## spinel Cr<sub>2</sub>MnS<sub>4</sub> [No. 227]
r2SCANh results
net magnetic moment: 1.6 μB/atom
expt.: saturation moment per atom 0.171 μB (spinel, 1.5 K, extrapolated to zero field, magnetization)